Relaxed structures from a DFT study of interstitial Li at the I3 (T2) stacking fault on (0001) in Si (P63/mmc)

They can include metastable forms, forms that only their symmetry keeps from distorting, and reference structures, such as a clean host or a free molecule. Many lattices were held, and may come from another functional. Learned potentials proposed many of the starting structures, and made any amorphous part.

A periodic cell with the fault and a point defect at one site (1 Li and 240 Si atoms, charge +1), relaxed in r2SCAN:
241
Lattice="11.487 -6.632 0 0 13.264 0 0 0 31.6319" pbc="T T T"
Si 9.566 -3.313 0.024
Si 3.875 -0.026 0.003
Si 7.667 0.001 0.023
Si 11.479 0.009 0.023
Si 5.746 3.319 0.024
Si 9.567 3.305 0.023
Si 1.913 3.371 0.004
Si 3.834 6.641 0.023
Si 7.645 6.634 0.023
Si 11.434 6.603 0.002
Si 1.913 9.944 0.024
Si 5.746 9.938 0.023
Li 1.902 1.097 1.217
Si 9.566 -3.312 2.389
Si 3.876 -0.027 2.413
Si 7.667 0.002 2.39
Si 11.478 0.01 2.39
Si 5.746 3.319 2.39
Si 9.566 3.305 2.39
Si 1.913 3.373 2.413
Si 3.834 6.641 2.39
Si 7.645 6.634 2.39
Si 11.433 6.603 2.413
Si 1.913 9.944 2.39
Si 5.746 9.938 2.39
Si 11.479 -4.417 3.195
Si 5.781 -1.128 3.213
Si 9.576 -1.105 3.2
Si 3.834 2.215 3.194
Si 7.654 2.207 3.2
Si 11.484 2.216 3.2
Si 5.737 5.527 3.2
Si 9.53 5.503 3.213
Si 1.913 5.573 3.213
Si 3.829 8.848 3.2
Si 7.66 8.84 3.2
Si 1.912 12.153 3.194
Si 7.658 -4.422 5.568
Si 1.914 -1.102 5.567
Si 5.747 -1.107 5.578
Si 9.573 -1.104 5.568
Si 0.002 2.21 5.567
Si 3.826 2.21 5.567
Si 7.657 2.21 5.568
Si 11.486 2.213 5.568
Si 1.914 5.532 5.578
Si 5.742 5.528 5.568
Si 9.567 5.525 5.579
Si 3.829 8.845 5.568
Si 11.485 -6.632 6.365
Si 9.572 -3.315 6.364
Si 3.828 0 6.365
Si 7.66 0.001 6.37
Si 11.484 0.003 6.37
Si 1.914 3.317 6.365
Si 5.743 3.317 6.363
Si 9.571 3.313 6.37
Si 3.831 6.635 6.37
Si 7.654 6.634 6.37
Si 1.914 9.949 6.363
Si 5.744 9.945 6.37
Si 5.744 -3.316 8.737
Si 9.574 -3.316 8.733
Si -0.001 0.001 8.734
Si 3.829 0.001 8.734
Si 7.659 0.001 8.737
Si 1.914 3.317 8.734
Si 5.742 3.316 8.733
Si 9.572 3.316 8.737
Si 0 6.634 8.737
Si 3.829 6.634 8.737
Si 7.657 6.633 8.737
Si 1.914 9.95 8.733
Si 7.659 -4.42 9.533
Si 1.914 -1.104 9.531
Si 5.744 -1.105 9.532
Si 9.573 -1.105 9.533
Si 0 2.211 9.531
Si 3.829 2.211 9.531
Si 7.657 2.212 9.533
Si 1.915 5.528 9.532
Si 5.743 5.527 9.532
Si 9.572 5.527 9.532
Si 0.001 8.845 9.533
Si 3.829 8.845 9.532
Si 7.659 -4.42 11.903
Si 1.915 -1.104 11.902
Si 5.744 -1.104 11.902
Si 9.573 -1.105 11.903
Si 0.001 2.211 11.902
Si 3.829 2.211 11.902
Si 7.658 2.212 11.903
Si 1.915 5.527 11.902
Si 5.744 5.527 11.903
Si 9.573 5.528 11.902
Si 0.001 8.844 11.903
Si 3.829 8.844 11.903
Si 5.744 -3.315 12.694
Si 9.573 -3.315 12.695
Si 0 0.001 12.694
Si 3.829 0.001 12.694
Si 7.658 0.001 12.694
Si 1.915 3.317 12.694
Si 5.743 3.317 12.695
Si 9.573 3.317 12.694
Si 0 6.633 12.694
Si 3.829 6.633 12.694
Si 7.658 6.633 12.694
Si 1.915 9.949 12.695
Si 5.745 -3.315 15.045
Si 9.574 -3.315 15.046
Si 0.001 0.001 15.045
Si 3.83 0.001 15.045
Si 7.659 0.001 15.045
Si 1.915 3.317 15.045
Si 5.744 3.317 15.046
Si 9.573 3.317 15.045
Si 0.001 6.633 15.045
Si 3.83 6.633 15.045
Si 7.659 6.633 15.045
Si 1.915 9.949 15.045
Si 9.573 -5.526 15.837
Si 3.83 -2.21 15.837
Si 7.659 -2.21 15.837
Si 1.915 1.106 15.837
Si 5.744 1.106 15.837
Si 9.573 1.106 15.837
Si 0.001 4.422 15.837
Si 3.83 4.422 15.837
Si 7.659 4.422 15.837
Si 1.915 7.738 15.837
Si 5.744 7.738 15.837
Si 0.001 11.054 15.837
Si 9.573 -5.526 18.209
Si 3.83 -2.21 18.209
Si 7.659 -2.21 18.209
Si 1.915 1.106 18.209
Si 5.744 1.106 18.209
Si 9.573 1.106 18.209
Si 0.001 4.422 18.209
Si 3.83 4.422 18.209
Si 7.659 4.422 18.209
Si 1.915 7.738 18.209
Si 5.744 7.738 18.209
Si 0.001 11.054 18.209
Si 5.745 -3.315 19
Si 9.574 -3.315 19
Si 0.001 0.001 19.001
Si 3.83 0.001 19.001
Si 7.659 0.001 19.001
Si 1.916 3.317 19.001
Si 5.744 3.317 19
Si 9.574 3.317 19.001
Si 0.001 6.633 19
Si 3.83 6.633 19
Si 7.659 6.633 19.001
Si 1.916 9.949 19
Si 5.744 -3.315 21.351
Si 9.573 -3.316 21.351
Si 0.001 0 21.352
Si 3.829 0.001 21.352
Si 7.658 0 21.351
Si 1.915 3.316 21.352
Si 5.744 3.316 21.351
Si 9.573 3.316 21.351
Si 0.001 6.632 21.351
Si 3.829 6.632 21.351
Si 7.659 6.632 21.351
Si 1.915 9.949 21.351
Si 7.659 -4.421 22.143
Si 1.915 -1.105 22.144
Si 5.744 -1.105 22.144
Si 9.573 -1.105 22.143
Si 0.001 2.211 22.144
Si 3.83 2.211 22.144
Si 7.658 2.211 22.143
Si 1.915 5.527 22.144
Si 5.744 5.527 22.143
Si 9.573 5.527 22.144
Si 0.001 8.843 22.143
Si 3.829 8.843 22.143
Si 7.66 -4.421 24.513
Si 1.915 -1.104 24.515
Si 5.744 -1.105 24.514
Si 9.573 -1.106 24.513
Si 0.001 2.211 24.515
Si 3.829 2.211 24.515
Si 7.657 2.211 24.513
Si 1.915 5.528 24.514
Si 5.744 5.526 24.513
Si 9.573 5.527 24.514
Si 0.001 8.844 24.513
Si 3.829 8.844 24.513
Si 5.744 -3.316 25.309
Si 9.574 -3.316 25.313
Si 0 0 25.312
Si 3.829 0.001 25.312
Si 7.659 0 25.309
Si 1.915 3.317 25.312
Si 5.743 3.316 25.313
Si 9.572 3.316 25.309
Si 0 6.633 25.309
Si 3.83 6.633 25.309
Si 7.657 6.632 25.309
Si 1.915 9.95 25.313
Si 9.572 -3.315 27.682
Si -0.001 0 27.682
Si 3.829 0.001 27.682
Si 7.66 0.001 27.676
Si 11.484 0.003 27.676
Si 1.914 3.317 27.682
Si 5.743 3.316 27.683
Si 9.571 3.313 27.676
Si 3.831 6.635 27.676
Si 7.654 6.633 27.676
Si 1.914 9.949 27.683
Si 5.744 9.945 27.676
Si 7.658 -4.422 28.478
Si 1.914 -1.102 28.48
Si 5.747 -1.107 28.468
Si 9.573 -1.104 28.478
Si 0.002 2.21 28.48
Si 3.826 2.21 28.48
Si 7.657 2.21 28.478
Si 1.914 5.532 28.468
Si 5.742 5.528 28.478
Si 9.568 5.525 28.467
Si -0.001 8.844 28.478
Si 3.83 8.844 28.478
Si 5.78 -1.127 30.834
Si 9.576 -1.105 30.845
Si 7.654 2.207 30.845
Si 11.485 2.215 30.845
Si 5.737 5.527 30.845
Si 9.531 5.504 30.833
Si 1.913 5.571 30.834
Si 3.829 8.848 30.845
Si 7.66 8.84 30.845
Si 11.479 -4.418 30.853
Si 3.833 2.215 30.853
Si 1.912 12.153 30.853

A periodic cell with the fault and a point defect at one site (1 Li and 240 Si atoms, charge +1), relaxed in r2SCAN:
241
Lattice="11.487 -6.632 0 0 13.264 0 0 0 31.6319" pbc="T T T"
Si 5.747 -3.312 0.023
Si 9.577 -3.312 0.023
Si 0.004 0.004 0.023
Si 3.833 0.004 0.023
Si 7.662 0.004 0.023
Si 1.919 3.32 0.023
Si 5.748 3.32 0.023
Si 9.577 3.32 0.023
Si 0.004 6.636 0.022
Si 3.833 6.636 0.023
Si 7.662 6.636 0.023
Si 1.919 9.952 0.023
Si 5.747 -3.313 2.391
Si 9.576 -3.313 2.391
Si 0.004 0.003 2.391
Si 3.833 0.003 2.391
Si 7.662 0.003 2.391
Si 1.918 3.319 2.391
Si 5.747 3.319 2.391
Si 9.576 3.319 2.391
Si 0.004 6.635 2.391
Si 3.833 6.635 2.391
Si 7.662 6.635 2.391
Si 1.918 9.951 2.391
Si 7.662 -4.418 3.188
Si 1.918 -1.102 3.188
Si 5.747 -1.102 3.188
Si 9.576 -1.102 3.189
Si 0.004 2.214 3.188
Si 3.833 2.214 3.188
Si 7.662 2.214 3.188
Si 1.918 5.53 3.188
Si 5.747 5.53 3.188
Si 9.576 5.53 3.189
Si 0.004 8.846 3.188
Si 3.833 8.846 3.189
Si 7.662 -4.419 5.557
Si 1.918 -1.102 5.557
Si 5.748 -1.102 5.557
Si 9.576 -1.103 5.557
Si 0.004 2.213 5.557
Si 3.833 2.213 5.557
Si 7.662 2.213 5.557
Si 1.919 5.529 5.557
Si 5.747 5.53 5.557
Si 9.576 5.529 5.558
Si 0.004 8.845 5.557
Si 3.833 8.846 5.557
Si 5.748 -3.313 6.354
Si 9.577 -3.314 6.354
Si 0.004 0.002 6.355
Si 3.833 0.003 6.354
Si 7.662 0.003 6.355
Si 1.918 3.319 6.354
Si 5.747 3.319 6.353
Si 9.576 3.318 6.354
Si 0.004 6.634 6.354
Si 3.833 6.634 6.355
Si 7.661 6.634 6.354
Si 1.918 9.951 6.354
Si 5.748 -3.313 8.722
Si 9.577 -3.315 8.722
Si 0.004 0.002 8.723
Si 3.833 0.002 8.722
Si 7.662 0.002 8.724
Si 1.918 3.318 8.722
Si 5.747 3.318 8.722
Si 9.576 3.317 8.722
Si 0.005 6.634 8.722
Si 3.833 6.634 8.723
Si 7.661 6.634 8.722
Si 1.918 9.95 8.722
Si 7.662 -4.419 9.519
Si 1.919 -1.103 9.52
Si 5.747 -1.103 9.52
Si 9.577 -1.104 9.517
Si 0.005 2.213 9.52
Si 3.833 2.213 9.518
Si 7.661 2.213 9.52
Si 1.919 5.528 9.52
Si 5.748 5.528 9.52
Si 9.576 5.528 9.517
Si 0.004 8.844 9.519
Si 3.833 8.846 9.517
Si 7.662 -4.42 11.889
Si 1.92 -1.105 11.891
Si 5.747 -1.105 11.891
Si 9.581 -1.106 11.886
Si 0.004 2.214 11.891
Si 3.833 2.212 11.888
Si 7.663 2.214 11.891
Si 1.918 5.528 11.891
Si 5.75 5.528 11.891
Si 9.573 5.526 11.886
Si 0.005 8.844 11.889
Si 3.833 8.849 11.886
Si 5.748 -3.315 12.684
Si 9.576 -3.315 12.684
Si 0.001 0 12.674
Si 3.833 0.005 12.684
Si 7.665 0 12.673
Si 1.922 3.316 12.684
Si 5.745 3.316 12.684
Si 9.578 3.317 12.684
Si 0.005 6.634 12.684
Si 3.833 6.637 12.673
Si 7.662 6.635 12.684
Si 1.918 9.949 12.684
Si 5.75 -3.31 15.033
Si 9.58 -3.317 15.033
Si 3.834 -0.004 15.039
Si 7.703 -0.021 15.021
Si 1.914 3.321 15.039
Si 5.754 3.321 15.039
Si 9.575 3.315 15.033
Si 0.01 6.633 15.033
Si 7.659 6.633 15.033
Si 11.454 6.612 15.022
Si 3.835 6.679 15.021
Si 1.918 9.954 15.033
Si 9.566 -5.523 15.838
Si 3.834 -2.213 15.838
Si 7.667 -2.219 15.838
Si 1.872 1.08 15.817
Si 5.797 1.078 15.816
Si 9.589 1.109 15.838
Si 0.001 4.425 15.838
Si 7.667 4.425 15.838
Si 3.834 4.48 15.816
Si 1.913 7.748 15.838
Si 5.756 7.748 15.837
Si 0.001 11.045 15.838
Li 3.844 2.218 17.033
Si 9.567 -5.523 18.208
Si 3.834 -2.213 18.207
Si 7.668 -2.219 18.208
Si 1.872 1.08 18.23
Si 5.799 1.078 18.231
Si 9.589 1.109 18.208
Si 0.001 4.426 18.207
Si 7.667 4.426 18.207
Si 3.834 4.481 18.23
Si 1.913 7.748 18.208
Si 5.756 7.749 18.208
Si 0.001 11.045 18.208
Si 5.75 -3.309 19.012
Si 9.581 -3.317 19.012
Si 3.835 -0.004 19.007
Si 7.704 -0.021 19.025
Si 1.915 3.322 19.008
Si 5.754 3.321 19.007
Si 9.575 3.315 19.013
Si 0.01 6.633 19.012
Si 7.659 6.633 19.012
Si 11.454 6.612 19.025
Si 3.835 6.681 19.025
Si 1.919 9.954 19.012
Si 5.749 -3.314 21.362
Si 9.577 -3.314 21.362
Si 0.002 0 21.372
Si 3.834 0.005 21.362
Si 7.666 0 21.373
Si 1.923 3.316 21.362
Si 5.745 3.316 21.362
Si 9.578 3.318 21.362
Si 0.005 6.635 21.362
Si 3.834 6.638 21.373
Si 7.663 6.635 21.362
Si 1.919 9.95 21.362
Si 7.663 -4.419 22.157
Si 1.92 -1.105 22.155
Si 5.748 -1.104 22.155
Si 9.582 -1.105 22.16
Si 0.005 2.214 22.155
Si 3.834 2.213 22.158
Si 7.664 2.214 22.155
Si 1.919 5.529 22.155
Si 5.751 5.529 22.155
Si 9.574 5.527 22.16
Si 0.005 8.845 22.157
Si 3.834 8.85 22.16
Si 7.664 -4.418 24.527
Si 1.921 -1.102 24.526
Si 5.749 -1.102 24.526
Si 9.579 -1.103 24.529
Si 0.007 2.214 24.526
Si 3.835 2.214 24.528
Si 7.663 2.214 24.526
Si 1.92 5.529 24.526
Si 5.749 5.529 24.525
Si 9.577 5.529 24.529
Si 0.006 8.846 24.527
Si 3.835 8.847 24.529
Si 5.75 -3.312 25.324
Si 9.578 -3.314 25.324
Si 0.006 0.003 25.322
Si 3.835 0.003 25.324
Si 7.663 0.003 25.322
Si 1.92 3.319 25.324
Si 5.749 3.319 25.324
Si 9.578 3.318 25.324
Si 0.006 6.635 25.324
Si 3.835 6.635 25.322
Si 7.663 6.635 25.324
Si 1.92 9.952 25.324
Si 5.749 -3.312 27.692
Si 9.578 -3.313 27.692
Si 0.005 0.004 27.691
Si 3.834 0.004 27.692
Si 7.663 0.004 27.691
Si 1.919 3.32 27.692
Si 5.748 3.32 27.693
Si 9.577 3.319 27.692
Si 0.005 6.636 27.692
Si 3.834 6.635 27.691
Si 7.662 6.635 27.692
Si 1.919 9.952 27.692
Si 7.663 -4.418 28.489
Si 1.92 -1.101 28.489
Si 5.749 -1.101 28.489
Si 9.577 -1.102 28.488
Si 0.005 2.214 28.489
Si 3.834 2.214 28.489
Si 7.663 2.214 28.489
Si 1.92 5.53 28.489
Si 5.748 5.531 28.489
Si 9.577 5.53 28.488
Si 0.005 8.847 28.489
Si 3.834 8.846 28.488
Si 7.662 -4.418 30.858
Si 1.919 -1.101 30.858
Si 5.748 -1.101 30.858
Si 9.577 -1.101 30.857
Si 0.005 2.214 30.858
Si 3.833 2.215 30.858
Si 7.662 2.215 30.858
Si 1.919 5.531 30.858
Si 5.748 5.531 30.858
Si 9.577 5.531 30.857
Si 0.004 8.847 30.858
Si 3.833 8.846 30.857

A periodic cell with the fault and a point defect at one site (1 Li and 240 Si atoms, charge +1), relaxed in r2SCAN:
241
Lattice="11.487 -6.632 0 0 13.264 0 0 0 31.6319" pbc="T T T"
Si 5.739 -3.314 0.032
Si 9.534 -3.293 0.044
Si 3.835 -0.002 0.026
Si 7.655 0.005 0.032
Si 11.485 -0.004 0.032
Si 1.915 3.323 0.026
Si 5.783 3.34 0.045
Si 9.578 3.318 0.032
Si 3.831 6.628 0.032
Si 7.661 6.637 0.032
Si 11.481 6.629 0.026
Si 1.915 9.904 0.044
Si 5.742 -3.316 2.399
Si 9.569 -3.313 2.409
Si 0.002 0.002 2.398
Si 3.827 0.002 2.398
Si 7.658 0.002 2.399
Si 1.915 3.314 2.398
Si 5.748 3.319 2.41
Si 9.574 3.316 2.399
Si -0.001 6.632 2.399
Si 3.83 6.632 2.399
Si 7.658 6.634 2.399
Si 1.915 9.944 2.41
Si 1.915 -1.105 3.196
Si 5.744 -1.105 3.195
Si 9.572 -1.101 3.201
Si 0 2.212 3.196
Si 3.83 2.212 3.196
Si 7.662 2.21 3.201
Si 11.485 2.209 3.201
Si 1.915 5.527 3.195
Si 5.745 5.531 3.201
Si 9.573 5.527 3.195
Si 3.832 8.841 3.201
Si 7.655 8.843 3.201
Si 7.657 -4.421 5.569
Si 1.915 -1.105 5.566
Si 5.743 -1.104 5.565
Si 9.572 -1.104 5.569
Si 0 2.211 5.566
Si 3.829 2.211 5.566
Si 7.659 2.211 5.569
Si 1.915 5.526 5.565
Si 5.744 5.528 5.569
Si 9.574 5.528 5.565
Si 0 8.842 5.569
Si 3.83 8.842 5.569
Si 5.743 -3.315 6.365
Si 9.572 -3.316 6.364
Si 0 0 6.363
Si 3.829 0 6.364
Si 7.657 0 6.365
Si 1.914 3.316 6.364
Si 5.744 3.316 6.364
Si 9.573 3.317 6.365
Si 0.001 6.631 6.365
Si 3.828 6.631 6.365
Si 7.659 6.632 6.365
Si 1.914 9.948 6.364
Si 5.744 -3.316 8.733
Si 9.573 -3.316 8.733
Si 0 0 8.732
Si 3.829 0 8.732
Si 7.658 0 8.733
Si 1.915 3.316 8.732
Si 5.743 3.316 8.733
Si 9.573 3.316 8.733
Si 0.001 6.632 8.733
Si 3.829 6.632 8.733
Si 7.658 6.631 8.733
Si 1.915 9.948 8.733
Si 7.658 -4.422 9.529
Si 1.915 -1.105 9.529
Si 5.744 -1.105 9.53
Si 9.573 -1.106 9.529
Si 0 2.21 9.529
Si 3.829 2.21 9.529
Si 7.658 2.21 9.529
Si 1.915 5.526 9.53
Si 5.744 5.526 9.529
Si 9.573 5.527 9.53
Si 0 8.843 9.529
Si 3.829 8.843 9.529
Si 7.658 -4.422 11.899
Si 1.915 -1.106 11.899
Si 5.744 -1.106 11.9
Si 9.573 -1.106 11.9
Si 0 2.21 11.899
Si 3.829 2.21 11.899
Si 7.658 2.21 11.9
Si 1.915 5.526 11.9
Si 5.744 5.526 11.9
Si 9.573 5.526 11.9
Si 0 8.842 11.9
Si 3.829 8.842 11.9
Si 5.744 -3.317 12.692
Si 9.573 -3.317 12.692
Si 0.001 -0.001 12.692
Si 3.829 -0.001 12.692
Si 7.658 -0.001 12.692
Si 1.915 3.315 12.692
Si 5.744 3.315 12.692
Si 9.573 3.315 12.692
Si 0 6.631 12.692
Si 3.829 6.631 12.692
Si 7.658 6.631 12.692
Si 1.915 9.947 12.692
Si 5.744 -3.317 15.043
Si 9.573 -3.317 15.042
Si 0.001 0 15.043
Si 3.83 0 15.043
Si 7.659 0 15.043
Si 1.915 3.315 15.043
Si 5.744 3.315 15.042
Si 9.573 3.315 15.043
Si 0.001 6.631 15.043
Si 3.83 6.632 15.043
Si 7.659 6.632 15.043
Si 1.915 9.948 15.042
Si 9.573 -5.527 15.834
Si 3.83 -2.211 15.834
Si 7.659 -2.211 15.834
Si 1.915 1.105 15.835
Si 5.744 1.105 15.834
Si 9.573 1.105 15.835
Si 0.001 4.421 15.834
Si 3.829 4.421 15.834
Si 7.658 4.421 15.834
Si 1.915 7.737 15.834
Si 5.744 7.737 15.835
Si 0.001 11.053 15.834
Si 9.573 -5.527 18.206
Si 3.829 -2.211 18.206
Si 7.659 -2.211 18.206
Si 1.915 1.105 18.207
Si 5.744 1.105 18.206
Si 9.573 1.105 18.207
Si 0.001 4.421 18.206
Si 3.829 4.421 18.206
Si 7.658 4.421 18.206
Si 1.915 7.737 18.206
Si 5.744 7.737 18.207
Si 0 11.053 18.206
Si 5.744 -3.316 18.998
Si 9.573 -3.316 18.998
Si 0.001 0 18.999
Si 3.829 0 18.999
Si 7.658 0 18.998
Si 1.915 3.316 18.999
Si 5.744 3.316 18.998
Si 9.573 3.316 18.998
Si 0.001 6.632 18.998
Si 3.829 6.632 18.998
Si 7.659 6.632 18.998
Si 1.915 9.948 18.998
Si 5.743 -3.315 21.348
Si 9.572 -3.316 21.349
Si 0 0 21.35
Si 7.657 0 21.348
Si 5.744 3.316 21.349
Si 9.573 3.317 21.348
Si 0.001 6.631 21.348
Si 3.828 6.631 21.348
Si 7.659 6.632 21.348
Si 1.914 9.948 21.349
Si 3.829 0 21.35
Si 1.914 3.316 21.35
Si 7.657 -4.421 22.139
Si 1.915 -1.105 22.143
Si 5.742 -1.104 22.144
Si 9.572 -1.104 22.139
Si 0 2.211 22.143
Si 3.829 2.211 22.143
Si 7.659 2.211 22.139
Si 1.915 5.526 22.144
Si 5.744 5.528 22.139
Si 9.574 5.528 22.144
Si 0 8.842 22.139
Si 3.829 8.842 22.139
Si 1.915 -1.105 24.514
Si 5.743 -1.104 24.515
Si 9.572 -1.101 24.508
Si 0 2.212 24.514
Si 3.83 2.212 24.514
Si 7.661 2.211 24.508
Si 11.485 2.209 24.509
Si 1.915 5.527 24.515
Si 5.745 5.531 24.508
Si 9.573 5.528 24.515
Si 3.831 8.841 24.508
Si 7.655 8.843 24.509
Si 5.742 -3.315 25.31
Si 9.568 -3.313 25.3
Si 0.002 0.002 25.312
Si 3.827 0.002 25.312
Si 7.657 0.002 25.31
Si 1.914 3.314 25.312
Si 5.748 3.319 25.3
Si 9.574 3.317 25.31
Si -0.001 6.632 25.31
Si 3.83 6.632 25.31
Si 7.658 6.634 25.31
Si 1.914 9.944 25.3
Si 5.739 -3.314 27.677
Si 9.534 -3.292 27.665
Si 3.835 -0.002 27.684
Si 7.655 0.004 27.677
Si 11.485 -0.003 27.677
Si 1.915 3.324 27.684
Si 5.784 3.34 27.665
Si 9.577 3.318 27.677
Si 3.83 6.629 27.677
Si 7.661 6.637 27.677
Si 11.481 6.629 27.684
Si 1.915 9.904 27.665
Si 11.438 -4.392 28.466
Si 5.748 -1.107 28.488
Si 9.568 -1.094 28.487
Si 3.88 2.241 28.465
Si 7.67 2.21 28.487
Si 11.481 2.203 28.487
Si 1.915 5.533 28.488
Si 5.748 5.539 28.487
Si 9.568 5.525 28.488
Si 3.836 8.835 28.487
Si 7.647 8.842 28.487
Si 1.915 12.103 28.466
Li 1.923 1.11 29.666
Si 11.439 -4.393 30.875
Si 5.748 -1.107 30.853
Si 9.568 -1.094 30.854
Si 3.879 2.241 30.876
Si 7.67 2.21 30.854
Si 11.481 2.203 30.854
Si 1.915 5.533 30.853
Si 5.748 5.538 30.854
Si 9.568 5.525 30.853
Si 3.836 8.835 30.854
Si 7.647 8.843 30.854
Si 1.915 12.104 30.875
